DFT results

DFT-r2SCAN run on GaAl₂P₃ [Cc, no. 9] finished: density = 2.93 g/cm³, energy above competing phases = 3 meV/atom, cohesive energy = 4.04 eV/atom
G0W0@r2SCAN run on In2HfS3 [P21/m], start: r²SCAN finished: least direct gap by G0W0 from r2SCAN = 1.13 eV, excess of the least direct gap over the band gap by G0W0 from r2SCAN = 0.43 eV
DFT-r2SCAN run on (201)-oriented Hf₃Si₂ surface [P4/mbm, no. 127] finished: surface energy = 2.12 J/m2
r2SCAN+rVV10 run on Sb₁₄Te₁₃Se₈ [R3̄, no. 148] finished: energy of formation = -0.19 eV/atom
DFT-r2SCAN run on Mg3Zr5 [Pmm2] finished: energy of formation = 0.04 eV/atom
r2SCAN+U+rVV10 run on GdV₂O₄ [Fddd, no. 70] finished: largest atomic moment = 6.83 μB, magnetisation = 0.00 T, lead of parallel spins over the best other order = -70 meV per magnetic atom
r2SCAN+rVV10 run on InGeTe [R3̄m, no. 166] finished: density = 5.59 g/cm³, energy above competing phases = 38 meV/atom, cohesive energy = 3.31 eV/atom, states at Fermi level = 0.01 per eV per atom
HSE06 with spin-orbit coupling run on In3Al8SbP12 [P1] finished: calculated band gap = 0.68 eV
DFT-r2SCAN run on LiSr₂Fe₂N₃ [C2/c, no. 15], neutral nitrogen vacancy defect (VN), at the N-rich extreme finished: defect formation energy = 2.87 eV
DFT-r2SCAN run on pyrochlore Er₂V₂O₇ (remark: 4f moments left out) finished: largest atomic moment = 0.83 μB, magnetisation = 0.19 T, size of the spin polarisation at Fermi level = 100 %, lead of parallel spins over the best other order = 10 meV per magnetic atom
r2SCAN+rVV10 run on InSb₃Se₆ [P2₁/m, no. 11] finished: energy of formation = -0.29 eV/atom
evGW0 run on Zn2GaO2N [Cmc21] finished: calculated band gap = 3.29 eV
r2SCAN+rVV10 run on Y₂GaS [Cmcm, no. 63] finished: shear modulus = 56 GPa, Young's modulus = 137 GPa
r2SCAN+U run on CoW₃(PO₄)₆ [R3, no. 146] finished: calculated least direct gap = 1.29 eV, calculated band gap with spin-orbit coupling = 1.14 eV
DFT-r2SCAN run on (210)-oriented TaRhP surface [Pnma, no. 62] finished: work function = 4.47 eV
DFT-r2SCAN run on Ba2Y2O5 [C2/m], interstitial I finished: volume that one added I atom takes up = 86.4 Å³, change of the cell's net moment with one I atom added = 1 μB
RPBE run on (111)-oriented rhodium surface finished: adsorption energy of H by RPBE = -0.40 eV, adsorption energy of CO by RPBE = -1.631 eV, adsorption energy of H less that of CO by RPBE = 1.23 eV
r2SCAN+rVV10 run on ordered Sn₀.₅Ge₀.₅Te [Pm, no. 6] finished: elongation of the equilibrium shape = 1.07
DFT-r2SCAN run on spinel ZnGa2O4 [Fd-3m], (110) surface finished: surface energy = 1.74 J/m2
the study of adsorption in HSE06 (starting from r2SCAN's structures) run on Ca13Au7 [R-3], (4-1-32) surface finished: adsorption energy of H by HSE06 = -0.33 eV, adsorption energy of CO by HSE06 = -1.50 eV, adsorption energy of H less that of CO by HSE06 = 1.17 eV
DFT-r2SCAN run on Si₆₄O [R3̄m, no. 166] finished: density = 2.31 g/cm³, cohesive energy = 4.68 eV/atom
rev-vdW-DF2 run on Pt₁₁SiS₂₄ [R3̄, no. 148] finished: density = 7.34 g/cm³, energy above competing phases = 4 meV/atom
DFT-PBEsol run on Zr₄Ni₂N [Fd3̄m, no. 227] finished: bulk modulus = 162 GPa
r2SCAN+rVV10 run on (001)-oriented CuAu-ordered copper indium sulfide surface finished: surface energy = 0.48 J/m2
r2SCAN+rVV10 run on strontium peroxide [C2/c, no. 15] finished: shear modulus = 24 GPa, Young's modulus = 63 GPa
DFT-r2SCAN run on Zr₂Ta₃Ge₄ [Pnma, no. 62] finished: shear modulus = 97 GPa, Young's modulus = 245 GPa
the study of doping limits (r2SCAN, against HSE06's band edges) run on trirutile zinc antimonate finished: n-type doping limit below the conduction-band bottom = -1.44 eV, p-type doping limit above the valence-band top = 1.56 eV
rev-vdW-DF2 run on YCBr [C2/m, no. 12] finished: volume = 21.4 Å³/atom
the study of adsorption in BEEF-vdW (on RPBE's structures) run on (101̄7)-oriented Ta₂Cr₂C₃ surface [R3̄m, no. 166], slab: large finished: spread of the adsorption energy of O over BEEF-vdW's ensemble = 0.27 eV
r2SCAN+rVV10 run on Sc₆CoBi₂ [P6̄2m, no. 189] finished: largest atomic moment = 1.11 μB, magnetisation = 0.19 T, size of the spin polarisation at Fermi level = 41 %, lead of parallel spins over the best other order = 56 meV per magnetic atom
r2SCAN+U+rVV10 run on CuMn2O6 [P-31m] finished: calculated band gap = 0.00 eV
DFT-r2SCAN run on Ni₇Cu₂ [P3̄1m, no. 162] finished: volume = 10.7 Å³/atom